Computed values

## rhombohedral BaTiO3(11-20)/tetragonal PbTiO3(100) junction
r²SCAN+rVV10 results
work of separation: 1.83 J/m^2
closest atomic contact across the interface: 1.84 angstrom
interface dipole Δ: 0.0265 eV

## CdZnTe2(100) [zincblende (110)]/Ba2ZnAs2(010) interface
r²SCAN+rVV10 with HSE06 band edges results
VBO (CdZnTe2 − Ba2ZnAs2): -0.580 eV
CBO (CdZnTe2 − Ba2ZnAs2): -0.167 eV